LDA predicts that the indium gallium aluminum sulfide In₂GaAlS₆ (space group R3, no. 146) (R3 order with 62% unlike pairs) (remark: doubtful: it includes the strain energy of another functional's geometry) has an energy relative to the R3 ordering with 25% unlike pairs of 13.27 meV atom⁻¹.
BLYP+D3 gives the indium gallium aluminum oxide InGaAl₂O₆ (space group R3, no. 146) (R3 order with 62% unlike pairs) (remark: doubtful: it includes the strain energy of another functional's geometry) an energy relative to the R3 ordering with 25% unlike pairs of 8.227 meV atom⁻¹.
PBE gives the scandium indium gallium oxide ScInGa₂O₆ (space group R3, no. 146) (R3 order with 38% unlike pairs) (remark: doubtful: it includes the strain energy of another functional's geometry) an energy relative to the R3 ordering with 25% unlike pairs of 0.721 meV atom⁻¹.
PBEsol predicts that Mg2GeSiO6 (space group R3) (R3 order with 100% unlike pairs) (remark: doubtful: it includes the strain energy of another functional's geometry) has an energy relative to the R3 ordering with 25% unlike pairs of 82.65 meV atom⁻¹.